DFT results

| Crystal | Space group | Case | Method | Result |
|---|---|---|---|---|
| Cu<sub>2</sub>InGaTe<sub>4</sub> | I-42m | temperature: 300 | DFT-r2SCAN | r2SCAN-BTE phonon thermal conductivity at 300 K, maximised over all directions 9.33 W/(m K); mean κ<sub>lat</sub> at 300 K with no phonon–isotope scattering (r2SCAN phonon BTE) 8.84 W/(m K); four-phonon (4ph) share of scattering among the phonons responsible for heat transport at 300 K from the Peierls–Boltzmann equation in r2SCAN 16.0 %; phonon mean free path at 50% cumulative lattice thermal conductivity at 300 K (BTE, r2SCAN) 147.6 nm; lattice contribution to the thermal conductivity along a at 300 K (Boltzmann transport, r2SCAN functional) 9.33 W/(m K); b-axis κ<sub>l</sub> at T = 300 K obtained by solving the BTE with the r²SCAN functional 9.33 W/(m K) |
| MgAuIn | P-62m | - | Meep, on r2SCAN | polarization extinction ratio (PER) of the wire grid at 193 nm 4.2 dB; wire-grid transmittance T at λ = 193 nm 20 % |
| Cu<sub>2</sub>HgSiSe<sub>3</sub>S | Cm | - | r2SCAN+rVV10 | formation energy per atom -0.4 eV per atom |
| AgCd<sub>2</sub>InS<sub>4</sub> | Cm | - | DFT-HSE06 | aa component of the lattice thermal conductivity tensor at 300 K (phonon Boltzmann equation, DFT-HSE06) 1.97 W/(m K); lattice contribution to the thermal conductivity along b at 300 K (Boltzmann transport, HSE06 hybrid functional) 2.66 W/(m K); κ<sub>L</sub>,c (300 K, BTE, HSE06) 2.05 W/(m K); cutoff MFP giving half of the total lattice thermal conductivity at 300 K by the BTE with the HSE06 hybrid functional 40.5 nm; isotopically pure mean κ<sub>L</sub> at 300 K (HSE06, BTE) 2.24 W/(m K); fractional four-phonon scattering rate Γ<sub>4</sub>/Γ<sub>tot</sub> of heat-carrying phonons at 300 K from the HSE06 Boltzmann transport equation (BTE) 29.6 % |